At the rev-vdW-DF2//r2SCAN+rVV10 level, the etch step *Nb + *F → NbF(g) (the Nb is an adatom, and takes F from the terrace) on Nb(110) with 0.8 F/nm² on the terrace (1.23 nm² cell) (remark: not checked against measurements; its electronic state is in doubt; the open-shell product is less sure) shows a reaction energy (to the separated products) of 5.47 eV and a desorption energy of the gaseous product of 5.03 eV. According to optB88-vdW//rev-vdW-DF2, the reaction Ru(Me-amd)2(CO)* → Ru(Me-amd)2* + CO* on Ru(10-15) (Me-amd: N,N'-dimethylacetamidinate) (remark: this method puts whole depositions too far uphill) has a reaction energy (each species adsorbed separately) of -0.26 eV.